First-principles data

Task: estimate the PBEsol result for CaSrSSe (R3m).
Answer: atomic volume 25.9 Å^3/atom

Q: What does SCAN+rVV10 give for D022 niobium trialuminide ((110) in-plane biaxial strain of -1.6%)?
A: The density of states N(E) averaged over approximately E_F ± 0.2 eV is 0.139 states/eV per atom, the E_strain is 9.073 meV/atom and the mean in-plane stress σ_∥ (positive = tensile) is -5.877 GPa.

Q: What does HSE06 give for SnPt5 (P-62m)?
A: The lowest ω_opt(Γ) (< 0 if imaginary) is 35.36 cm-1.

Q: What does rVV10 give for Zr2VS6 (P-31m)?
A: The density of states N(E) averaged over approximately E_F ± 0.4 eV is 0.446 states/eV per atom, the spin polarization near the Fermi level is 84.43 % and the max. atomic spin moment m_s is 1.037 μB.

Q: What does PET-MAD-S 1.6 (machine-learned potential) give for B6NP5 (P3m1)?
A: The heat of formation is -0.38 eV atom⁻¹.

Task: estimate the LDA result for ZnPtV6 (Pm-3).
Answer: density of states N(E) averaged over approximately E_F ± 0.2 eV 1.344 states/eV per atom

Q: What does rVV10 give for PtSn2Mo2S10 (P-3m1)?
A: The density of states N(E) averaged over approximately E_F ± 0.4 eV is 0.339 states/eV per atom, the spin polarization near the Fermi level is -0.83 %, the G_Hill is 27.26 GPa, the VRH Young's modulus is 68.13 GPa, the elastic tensor component C11 is 144.0 GPa and the elastic tensor component C12 is 37.59 GPa.

Task: estimate the r2SCAN+D3(BJ)-ATM result for SnHf2S2Se4 (P3m1).
Answer: atomic volume 24.8 Å^3/atom

Q: What does WC give for AuHfSc2 (P4/mmm)?
A: The density of states N(E) averaged over approximately E_F ± 0.2 eV is 1.109 states/eV per atom and the average electron speed at the Fermi level is 2.818 10⁵ m/s.

Q: What does PBEsol give for Hg3La2Ca (P4/mmm)?
A: The atomic volume is 27.6 Å^3/atom.

Q: What does mBEEF give for CuMg2Si2 (P4/mbm)?
A: The density of states N(E) averaged over approximately E_F ± 0.2 eV is 0.365 states/eV per atom.

Q: What does AM05 give for Mg2Ba3As4 (C2/m)?
A: The calculated energy gap is 0.00 eV.

Q: What does rVV10 give for ReTaS3Te (P3m1) (remark: doubtful)?
A: The magnetic moment per atom is 0.06 μB per atom.

Q: What does r2SCAN+rVV10 give for Ni3In (Pm-3m)?
A: The density of states N(E) averaged over approximately E_F ± 0.2 eV is 0.683 states/eV per atom, the average electron speed at the Fermi level is 3.004 10⁵ m/s, the spin polarization near the Fermi level is -64.22 % and the max. atomic spin moment m_s is 0.350 μB.

Task: estimate the GFN1-xTB (tight binding) result for Cu2ZnI3Cl (Cm).
Answer: hole effective mass m_h* harmonically averaged over directions 1.182 mₑ, G_Hill 13.17 GPa, VRH Young's modulus 34.64 GPa, frequency of the highest optical mode at Γ in the computed cell 230.3 cm-1, Cu2ZnI4–Cu2ZnCl4 mixing energy (P-42m endmembers as reference) -13.05 meV/atom and Poisson's ratio (Voigt–Reuss–Hill average) 0.315

Q: What does PBEsol+DMFT give for PbFe (P6/mmm)?
A: The largest persistent d-electron local moment in the paramagnet is 2.113 μB and the largest equal-time local magnetic moment of any d shell is 2.487 μB.